Calculated properties

Task: estimate the r²SCAN result for Y$_{2}$Pt$_{2}$Ge (C2/c, no. 15).
Answer: average interband contribution to Im(ε) in the 800–2500 nm range 37